## BaScAsO$_5$ (C2/c), $\mathrm{Ba_{i}}^{0}$ defect, cell size N$_{atoms}$ = 32
DFT-HSE06 results
calculated width of the largest electronic gap close to E$_F$: 3.939 eV
calculated energy separation between the highest filled and lowest empty states: 3.939 eV

## Al$_7$P$_6$As (R3m), $\mathrm{Vac_{P}}^{0}$ defect (site 3 of 6), cell size N$_{atoms}$ = 56
DFT (LDA) results
remark: doubtful: the moment doesn't fit the electron count, so bands are partly filled on this k-mesh
calculated width of the largest electronic gap close to E$_F$: 0.372 eV
calculated energy separation between the highest filled and lowest empty states: 0.000 eV